DFT results

tetragonal O4 Ti1 Zr1 (space group #88)
functional: r2SCAN+U
net magnetization: 0.00 μB/atom

Ca2YAu3 (space group Cmmm)
functional: r2SCAN
net magnetization: 0.00 μB/atom

orthorhombic Au4 Ba1 La4 (space group #71)
functional: r2SCAN
net magnetization: 0.00 μB/atom

tetragonal Bi2 Cl1 O4 Y1 (space group #123)
functional: HSE06
net magnetization: 0.00 μB/atom

orthorhombic Co1 Mn3 Mo1 N5 (space group #62)
functional: r2SCAN
net magnetization: 0.00 μB/atom

orthorhombic Be1 In2 O4 (space group #62)
functional: r2SCAN
net magnetization: 0.00 μB/atom

Cu5ZnRuV6O23 (space group P21)
functional: r2SCAN+U+rVV10
net magnetization: 0.19 μB/atom

NaPd2GaSe4 (space group Pmmn)
functional: HSE06
net magnetization: 0.00 μB/atom

trigonal Ba3 Hf2 O9 Pd1 (space group #164)
functional: r2SCANh
net magnetization: 0.00 μB/atom

tetragonal Pb1 Sn1 Te2 (space group #83)
functional: r2SCAN+rVV10
net magnetization: 0.00 μB/atom

trigonal In2 O1 Ti2 (space group #164)
functional: r2SCAN+rVV10
net magnetization: 0.00 μB/atom

cubic Cu3 Pa1 Se4 (space group #215)
functional: r2SCAN
net magnetization: 0.00 μB/atom

tetragonal Ge4 Pt1 Rh1 (space group #123)
functional: r2SCAN
net magnetization: 0.00 μB/atom

rhombohedral Be4 Cd1 Te5 (space group #160)
functional: r2SCAN+rVV10
net magnetization: 0.00 μB/atom

rhombohedral I2 Mg2 Sn1 Te2 (space group #166)
functional: r2SCAN+rVV10
net magnetization: 0.00 μB/atom

Sm2IrB3 (space group P6/mmm)
functional: r2SCAN
remark: 4f moments left out
net magnetization: 0.00 μB/atom